Crystal & Case & Theory & Remark & Infrared intensity (per cell, summed over both in-plane directions) [km/mol] \\
\hline
(10$\bar{1}$0) face of AlN whose topmost Al atoms each carry one NH$_{2}$ and whose topmost N atoms each carry one H & band of the symmetric N-H stretch of weakly hydrogen-bonded NH2 bonded to Al (2 modes per cell) at the reacting site before the step N-H* + N-Hf(NH2)3* → (N)2Hf(NH2)2* + NH3 (earlier: HfCl4 binds at N-H and loses Cl as HCl, then NH3 replaces the grafted group's Cl with NH2, releasing HCl (three times)), 0.9 nm² surface cell & PBEsol & not checked against measurements; another conformer than in r2SCAN+rVV10; rough, from few k-points & 100 \\